DFT results

With HSE06@PBE, we obtain for the (100) face of ordered InSe₀.₅S₀.₅ (No. 31) (6.0 Å film) a calculated min. direct gap of 1.480 eV.
Calculations on the (001) face of B1 CdO (4.7 Å film) with r²SCAN+rVV10 yield a specific surface energy of 0.96 J/m². As measured, CdO (Fm-3m) has a mean surface energy of 0.5 J/m² (rough surface enthalpy from heat of dissolution of powder, heat of solution calorimetry).
Calculations on O substituting for F in Li3FeF6 (P-31m) (16.7% O) with HSE yield a calculated HOMO-LUMO gap of 3.382 eV, a total spin moment per cell of 4 μ_B and a maximum atom-resolved spin moment of 3.368 μ_B.
Calculations on CoNiPt (No. 107) with GGA-PBE yield a mean density of states in a window of roughly ±0.2 eV centred on EF of 1.081 states/eV per atom, an avg. Fermi velocity vF of 3.285 10⁵ m/s, a spin polarization near EF of -65.50 % and a maximum atom-resolved spin moment of 1.847 μ_B.